At the r2SCAN level, Sc5Si2Sb2 in Cmce shows a density of 4.50 g/cm³, an energy above competing phases of -27 meV/atom, a cohesive energy of 4.82 eV/atom and a states at Fermi level of 0.72 per eV per atom.
According to r2SCAN, Lu4N2S3 in C2/m has a density of 7.73 g/cm³, an energy above competing phases of 15 meV/atom and a cohesive energy of 6.17 eV/atom.
According to r2SCAN+rVV10, Li5InSe4 in P21/m has a density of 3.83 g/cm³, an energy above competing phases of 32 meV/atom and a cohesive energy of 3.38 eV/atom.
At the r2SCAN+rVV10 level, Na2GeO3 in Cmc21 shows a density of 3.40 g/cm³, an energy above competing phases of -52 meV/atom and a cohesive energy of 4.46 eV/atom. In experiments on it, the density is 3.31 g/cm³ (295 K).
According to rev-vdW-DF2, Lu2Se2S in Fddd has a density of 7.01 g/cm³ and an energy above competing phases of 4 meV/atom.
At the r2SCAN+rVV10 level, LaAg(CO3)2 in Pmc21 shows a density of 5.00 g/cm³ and a cohesive energy of 5.98 eV/atom.
At the r2SCAN level, Sc3AlC2 in P63/mmc (no spin) shows a density of 3.11 g/cm³, a cohesive energy of 5.62 eV/atom and a states at Fermi level of 0.931 per eV per atom.
According to r2SCAN+rVV10, LiGe3Te4 in Amm2 has a density of 5.94 g/cm³, an energy above competing phases of 52 meV/atom, a cohesive energy of 3.20 eV/atom and a states at Fermi level of 0.44 per eV per atom.
According to r2SCAN, Mg3NiRh2 in Cmmm has a density of 6.49 g/cm³, an energy above competing phases of 14 meV/atom, a cohesive energy of 3.81 eV/atom and a states at Fermi level of 0.45 per eV per atom.
According to r2SCAN, Ga in Fm-3m has a density of 6.49 g/cm³, a cohesive energy of 2.70 eV/atom and a states at Fermi level of 0.40 per eV per atom. When Ga (Cmce) is measured, the cohesive energy is 2.81 eV per atom (0 K). When Ga (complex, Cmce) is measured, the density is 5.91 g/cm³ (298 K).
According to r2SCAN+rVV10, In2GeSe in I-42d has a density of 5.42 g/cm³, an energy above competing phases of 15 meV/atom and a cohesive energy of 3.33 eV/atom.
At the r2SCAN+rVV10 level, NiZnGa4 in I4/mcm shows a density of 7.41 g/cm³, an energy above competing phases of 27 meV/atom, a cohesive energy of 3.28 eV/atom and a states at Fermi level of 0.32 per eV per atom.
According to r2SCAN, K(HF)(H2PO4) in P21/c has a density of 2.20 g/cm³, an energy above competing phases of -4 meV/atom and a cohesive energy of 4.27 eV/atom.
At the r2SCAN+rVV10 level, CuGaSnSe4 in I-4 shows a density of 5.49 g/cm³, an energy above competing phases of 12 meV/atom and a cohesive energy of 3.56 eV/atom. Measurements on CuGaSnSe4 (tetragonal) find a density of 5.49 g/cm³ (directly measured).
At the r2SCAN level, BaPdGe3 in I4mm shows a density of 7.02 g/cm³, an energy above competing phases of -38 meV/atom, a cohesive energy of 4.14 eV/atom and a states at Fermi level of 0.35 per eV per atom.
At the r2SCAN+rVV10 level, Sc2O2S in P63/mmc shows a density of 3.81 g/cm³, an energy above competing phases of -46 meV/atom and a cohesive energy of 6.83 eV/atom.